Crystal; Symmetry; System; Method; Remark; Result
triiron tetraselenide; P6_3/m, hexagonal; -; PET-OMat-S (machine-learned potential); -; "c44 31.67 GPa; ν (Hill average) 0.191; longitudinal wave velocity of the polycrystalline aggregate 3.486 km/s; transverse elastic wave velocity in the polycrystal 2.154 km/s; elastic-constant Debye temperature TD 267.4 K"
Bi1 Pd8 Zn2; C2/m, monoclinic; -; DFT-r2SCAN; -; formation energy from the elements -0.33 eV atom⁻¹
Mo1 Ti3 Zn2; Cmmm, orthorhombic; -; DFT-r2SCAN; -; formation energy from the elements -0.23 eV atom⁻¹
Rb2CaMn2Te4; C2/m; -; PBEsol+DMFT; -; "maximum long-time d-shell magnetic moment in the paramagnetic phase 4.789 μ_B; largest equal-time local magnetic moment of any d shell 4.811 μ_B"
Ag2 Be1 Se4 V1; I-4, tetragonal; -; DFT-r2SCAN; -; net spin moment 0.12 μ_B/atom
B3 In1 P2 Sb2; Cmm2, orthorhombic; -; DFT-PBEsol; -; formation energy from the elements 0.33 eV atom⁻¹
Co2 Ta1; Fd-3m, cubic; (001) in-plane biaxial strain of +1.5%; PBEsol+DMFT; -; "maximum long-time d-shell magnetic moment in the paramagnetic phase 0.242 μ_B; largest equal-time local magnetic moment of any d shell 1.487 μ_B; mass enhancement factor 1.380"
Rb2 Sb2 Si1; Ibam, orthorhombic; -; MACE-MPA-0 (machine-learned potential); -; volume 39.6 Å^3/atom
Cl6 Li1 Os1; R-3, rhombohedral; -; DFT-HSE06; -; "average nearest-neighbour interatomic distance 2.344 angstrom; a-axis length 6.258 angstrom; cell parameter along the c axis 16.88 angstrom; mean Cl-site bond distance (CN = 2) 2.472 angstrom"
LiAgGeN2; P-4m2; -; r²SCAN+SOC; -; calculated band gap 0.00 eV
Cu2 Mg1 S1 Se3 Si1; P1, triclinic; P1 atomic arrangement with 50% mixed pairs; DFT-PBEsol; -; "mh* (harmonic average over directions) 0.362 m_0; Voigt–Reuss–Hill shear modulus 25.06 GPa; modulus of elasticity (Hill average) 67.20 GPa; Γ-point frequency of the computational cell's topmost phonon branch 468.0 cm-1; energy relative to the Cm ordering with 67% unlike pairs 16.77 meV/atom; ν (Hill average) 0.341"
MgTaRuIr; F-43m; -; MACE-MPA-0 (machine-learned potential); without LO-TO splitting; highest Γ-point phonon frequency 330 cm-1
Ir4 Mg3 Si1; I4/mmm, tetragonal; -; DFT-HSE06; -; lowest optical phonon frequency at Γ (imaginary shown as negative) 103.8 cm-1
BaGe2; P-3m1; on the lattice of BaSi2; LDA (VWN)+SOC; -; density of states N(E) averaged over approximately EF ± 0.2 eV 0.147 states/eV per atom
Au1 Ge1 Sm1; Cmc2_1, orthorhombic; -; SevenNet-0 (machine-learned potential); -; volume 22.3 Å^3/atom
B1 Cu2 Pd6; Fm-3m, cubic; (001) in-plane biaxial strain of +2%; DFT-r2SCAN; -; "density of states N(E) averaged over approximately EF ± 0.2 eV 0.471 states/eV per atom; average in-plane stress (tensile positive) 2.161 GPa"